| Compound | Space group | Functional | Volume dependence of the magnetic moment, ∂ln m/∂ln V | Bulk modulus (K) [GPa] |
|---|---|---|---|---|
| Sr3Fe2HfO9 | #164 | r2SCAN+U | 0.31 | 162 |
| Fe3Rh2Pd | P4/mmm | r2SCAN | 0.26 | 197 |
| T-phase Mg3Mn2Al18 | - | r2SCAN | 2.79 | 79.9 |
| Mn2CoSi | #139 | r2SCAN | 1.49 | 162 |
| Sr2FeTiO6 | #123 | r2SCAN+U | 0.33 | 175 |
| SrCuMnSe3 | P21/m | r2SCAN | 0.41 | 45.7 |
| CoRu2Ir9 | #123 | r2SCAN | 1.48 | 349 |
| LaScFe2Ge2C | #8 | r2SCAN | 1.30 | 94.6 |
| MnPd6In | #107 | r2SCAN | 0.22 | 161 |
| MnPd3Ga | C2/c | r2SCAN | 0.33 | 154 |
| La5Ga3 | P4/ncc | r2SCAN | 1.15 | 41.5 |
| Co6Al5Ge | #65 | r2SCAN | 2.14 | 186 |
| V2CoPt9 | #123 | r2SCAN | 0.80 | 252 |
| AgNiCo3O8 | #12 | r2SCAN+U | 0.02 | 80.9 |
| ScTi4Co5 | P4/mmm | r2SCAN | 1.89 | 147 |
| VMnRh6 | P4/mmm | r2SCAN | 0.69 | 244 |